We ran r2SCAN on Hf4C3 in No. 166 and found that its electronic density of states near the Fermi level (within about 0.2 eV) is 0.378 states/eV per atom.
We ran SevenNet-l3i5 (machine-learned potential) on MgLu2SiSe6 in No. 148 and found that its heat of formation is -1.14 eV atom⁻¹.